{"compound": "Cr₃Ti₂WO₁₆", "space_group": "P1̄", "method": "r2SCAN+rVV10", "formation enthalpy [eV per atom]": -2.25}
{"compound": "CaLaLuO2F4", "space_group": "P3m1", "method": "r2SCAN", "formation enthalpy [eV per atom]": -4.14}